{"formula": "KBaSiTe3", "sg": "#12", "xc": "the study of doping limits (r2SCAN, against HSE06's band edges)", "Fermi-level limit for hole doping, measured upward from the top of the valence band [eV]": 1.20, "n-type Fermi-level limit below EC [eV]": 1.26, "doping limit (lesser of n-type and p-type) [eV]": 1.20}
{"formula": "V3Ge5As", "sg": "#5", "xc": "r2SCAN", "shear modulus μ [GPa]": 104, "elastic modulus [GPa]": 249}